{"compound": "Pd_2/θ-TaN(0001):NH (1 ML, on the next N sites)", "system": "most stable cluster geometry obtained, surface reaction not included", "method": "r2SCAN+rVV10", "remark": "this method missed its lab check; rests on an intact structure that is metastable against reacting with the surface; the program warned about an electronic state; the slab's magnetism may be an artefact; this method wrongly makes the bulk metal magnetic; the flat form may be barely stable, or a saddle; an idealized termination; the flat form isn't level", "energy per atom relative to the bulk metal [eV]": 2.77}
{"compound": "Zn ad-cluster of 4 atoms on a freestanding MoS2 sheet one layer thick, lacking one in 16 of its top S atoms", "system": "most stable cluster geometry obtained, surface reaction not included", "method": "r2SCAN+rVV10", "remark": "this method missed its lab check", "energy per atom relative to the bulk metal [eV]": 0.73, "binding energy per atom against free atoms (positive if bound) [eV]": 0.95}
{"compound": "a 6-atom Al cluster on α-cristobalite SiO2(101) with 2.4 OSiMe3 and 2.4 OH per nm²", "system": "lowest form found, unreacted with the surface", "method": "rev-vdW-DF2", "remark": "the same calculation in r2SCAN+rVV10 missed its lab check; may include a change of the surface itself; an atom lies within the surface; rests on an intact structure that is metastable against reacting with the surface", "energy per atom relative to the bulk metal [eV]": 1.37, "binding energy per atom against free atoms (positive if bound) [eV]": 1.97, "energy to split into adsorbed clusters of 4 and 2 atoms [eV]": 2.88, "energy to split into adsorbed clusters of 3 and 3 atoms [eV]": 3.04}